| formula | symmetry | theory | remark | E_mix (ref. ZrO₂ and SnO₂, both P42/nmc) [meV atom⁻¹] |
|---|---|---|---|---|
| tetragonal O₄SnZr | I4₁/a | LDA | doubtful: it includes the strain energy of another functional's geometry | -16.24 |
| tetragonal O₈Sn₃Zr | I-42m | HSE06 | doubtful: it includes the strain energy of another functional's geometry | -7.724 |